Calculated properties

With r²SCAN, we obtain for germanium replacing aluminum (Ge_Al) (site 2 of 2) in rhombohedral Ga4Al4PAs7 [R3, No. 146] (sublattice concentration 1/8) a lattice constant a of 9.848 Å, a lattice constant c of 11.95 Å, a mean distance from the doped site to its 4 nearest neighbours of 2.553 Å and a change in volume per atom of 0.513 %.
Calculations on a (110)-cut slab of Ti2CO (thickness ≈ 8 Å, V substituted for the outermost Ti) with PBEsol yield a work function of 3.8 eV.
Calculations on vanadium replacing phosphorus (site 1 of 5) in monoclinic beryllium diphosphide (BeP2) [C2/c, No. 15] (sublattice concentration 1/16) with LDA (remark: doubtful: it includes the strain energy of another functional's geometry) yield a substitution energy of 4.1 eV.
With PBEsol, we obtain for trigonal AcMoGeO6 [P312, No. 149] a lattice constant a of 5.170 Å and a lattice constant c of 5.265 Å.